Ge, (N_Ge–Va_Ge) defect complex, at the measured lattice, charge -2, spin 1/2, about Cs symmetry, nucleus: Ge with 4 Ge at 2.45 to 2.47 Å, 4.32 Å from the atom with the most spin, mean of 2 alike by hybrid DFT (HSE06) (remark: probably depends on the cell's size; sensitive to the k-mesh; the isotropic part lacks core polarization) -> isotropic ⁷³Ge hyperfine constant -4.59 MHz, ⁷³Ge dipolar hyperfine constant T (A∥ = a_iso + 2T) -0.99 MHz
tetragonal GeO2, (Al_Ge–Ga_Ge) defect complex, charge 0, spin 1, about Cs symmetry, nucleus: Ge with 6 O at 1.83 to 1.95 Å, 1.95 Å from the atom with the most spin by r2SCAN on HSE06 geometries (remark: the isotropic part lacks core polarization) -> isotropic ⁷³Ge hyperfine constant 4.71 MHz, ⁷³Ge dipolar hyperfine constant T (A∥ = a_iso + 2T) 0.16 MHz
zinc-blende SiGe, Ni_Si defect, an ordered alloy, charge +1, spin 1/2, about C3v symmetry, nucleus: Ge with 1 Ni at 2.34 Å and 3 Si at 2.39 to 2.43 Å, 2.34 Å from the atom with the most spin, mean of 3 alike by PBEsol on HSE06 geometries (remark: sensitive to the k-mesh; rough, as it's sensitive to the k-mesh; the isotropic part lacks core polarization) -> isotropic ⁷³Ge hyperfine constant -3.89 MHz, ⁷³Ge dipolar hyperfine constant T (A∥ = a_iso + 2T) -1.29 MHz